At the BEEF-vdW on rescaled rev-vdW-DF2 geometries level, a single W dopant replacing a host atom 5.4 Å under the Cu(100) surface (remark: the same calculation in rev-vdW-DF2 missed its lab check on pure metals) shows a W_Cu defect formation energy with chemical potentials from solid W and solid Cu of 2.13 eV.
At the harmonic transition-state theory on RPBE//rev-vdW-DF2 level, surface decomposition of Al(CH3)2F* to Al(CH3)2* + F* on the Al termination of Al3Ti(110) (remark: further bonds break past the saddle) shows a log10 of the forward rate constant in s⁻¹ at 200 °C of 6.5, a log10 of the forward rate constant in s⁻¹ at 300 °C of 7.7, a log10 of the forward rate constant in s⁻¹ at 400 °C of 8.5, a log10 of the reverse rate constant in s⁻¹ at 300 °C, per site at unit coverages of 10.1 and a log10 of the reaction probability per incident gas molecule at 300 °C of -5.3.
According to optB88-vdW//rev-vdW-DF2, the reaction Al(hfac)(CH3)* → Al(CH3)* + hfac* on Rh(211) (hfac: hexafluoroacetylacetonate) (remark: the same calculation in rev-vdW-DF2 missed its lab check) has a reaction barrier measured from the adsorbed reactant of 1.18 eV.
At the DFT-r2SCAN level, the Σ13(510) symmetric tilt grain boundary with a [001] tilt axis in bcc Ta (remark: not checked against measurements) shows a separation energy per unit area with respect to the crystal's relaxed free surfaces of 4.16 J m⁻² and a bulk work of separation W_sep for the same planes as the GB of 5.55 J m⁻².
According to optB88-vdW//rev-vdW-DF2, Ti(NH3)F(a) → Ti(NH2)F(a) + H(a) on TiN(100)-N/Ti (remark: this method puts whole depositions too far uphill) has a surface reaction energy ΔE, each adsorbate in its own cell of -0.93 eV.
At the transition-state theory on HSE06-D3(BJ)//r2SCAN+rVV10 level, the reaction N-H* + MoCl5 → N-MoCl4* + HCl at a full inhibitor layer of hexafluoroacetylacetone (enol) (bound by Hhfac + NH2* → C5HO2F6* + NH3; 1.7 per nm²) on amorphous Si3N4 with 4.3 NH2 and 4.3 NH per nm² (1.16 nm² cell, gas at 10 Pa) (remark: not checked against measurements; its edge-sharing tetrahedra may be unusually reactive; its electronic state is in doubt; one patch of a glass that a learned potential made; the slab has a lower form; with estimated vibrations) shows a kB T² d ln k/dT for the reaction from the adsorbed state at 400 °C of 1.02 eV and a decadic logarithm of the rate coefficient in s⁻¹ for reaction out of the adsorbed state at 400 °C of 3.9.
At the r2SCAN + Landauer transport level, the D022 Al3Ti(112) / 7 atomic planes of Ta-terminated rock-salt TaN(111) / D022 Al3Ti(112) junction (listed from the bottom up, matched at 3:10:3 surface cells, strained by up to 1.5%, each crystal's close-packed rows turned from the last one's by 28° then 28°, the two leads aligned) (remark: this method missed its lab check on sharp joins of pure metals; an idealized interface; it has moments that may be an artifact) shows a specific resistance (resistance × area) of 3.10 fΩ m², a R̄ of 61.3 % and a Landauer conductance divided by cross-sectional area of 0.1978 ×10¹⁵ S/m².
At the DD-PBE0 on HSE06 geometries level, a complex of Sn at a substitutional site and Ga at a substitutional site (Sn_Si–Ga_Si) in diamond cubic Si (charge 0, spin 1/2, about C3v symmetry, nucleus: Si with 4 Si at 2.35 to 2.36 Å, 3.87 Å from the atom with the most spin, mean of 3 alike) (remark: probably depends on the cell's size; the isotropic part lacks core polarization) shows a ²⁹Si Fermi contact term of -4.76 MHz and an anisotropic HF interaction constant b for ²⁹Si (defined by A∥ = a + 2b) of -3.74 MHz.